First-principles data

Formula, Symmetry, Theory, Result
HoSI, "Pmmn, no. 59", r2SCAN+rVV10, electron effective mass m* 0.90 m0
La2Ni4Sb3As, P-4m2, DFT (r2SCAN), crystallographic density Dx 8.11 g/cc
Y2NiGa10, "I4/mmm, no. 139", DFT (r2SCAN), 450 nm reflectance 63 %; 550 nm reflectance 64 %; 633 nm reflectance 62 %; 650 nm reflectance 62 %
BaPt5Si2, Immm, DFT (r2SCAN), C11 200 GPa; C12 115 GPa; C13 92.6 GPa; C22 315 GPa; C23 90.2 GPa; C33 161 GPa
Hf3NiAl2C, Fd-3m, DFT (r2SCAN), CIE L* 76; CIE 1976 a* coordinate 0.00; color parameter b* 2; C* 2
NaGe3SbTe5, "R3m, no. 160", r2SCAN+rVV10, Te 5s electron count per atom (filled states) 1.8; occupied Te 5s band center relative to the valence band maximum -11.15 eV; Te 5p electron count per atom (filled states) 4.3; occupied Te 5p band center relative to the valence band maximum -2.63 eV
Sc6Pd5Zn, "Cmmm, no. 65", DFT (r2SCAN), wavelength of the dip in reflectivity 460 nm; R_min at the reflectivity dip 23 %
Ag2InSnS4, "Pmn2_1, no. 31", r2SCAN+rVV10, first-neighbor distance r(In–S) 2.47 angstrom; first-neighbor distance r(Sn–S) 2.51 angstrom; first-neighbor distance r(Ag–S) 2.54 angstrom